With HISS + one-dimensional multiphonon theory with HSE06 coupling, we obtain for Nb substituting for Hf in monoclinic hafnia (net spin 0 μB at charge +1 and 1 μB at charge 0) (remark: other routes probably dominate; such values missed their lab check badly, and real capture can be far faster) a direct multiphonon capture cross-section at 300 K (electron capture at charge +1) of 1.6e-17 cm².